Computed values

Crystal; Symmetry; System; Functional; Remark; Formation enthalpy [eV]
WPt₅; R32, no. 155; neutral antisite tungsten on the platinum sublattice (next to 9 Pt and 3 W), supercell of 24 atoms, under platinum-rich conditions; PET-OMat-S (machine-learned potential); -; 1.17
ordered In₀.₁₂₅Ga₀.₈₇₅P; Amm2, no. 38; neutral antisite indium on the gallium sublattice (site 4 of 4), 32-atom supercell, referenced to the pure elements; LDA; doubtful: it includes the strain energy of another functional's geometry; 0.53
Al₈Ge; I4/mmm, no. 139; neutral vacancy on the aluminum sublattice (next to 10 Al and 2 Ge), supercell of 27 atoms, under germanium-rich conditions; MACE-MPA-0 (machine-learned potential); -; 0.54
Zr₃SnTe₈; P6₃mc, no. 186; neutral tin self-interstitial, 24-atom supercell, referenced to the pure elements; HSE06; doubtful: it includes the strain energy of another functional's geometry; -1.17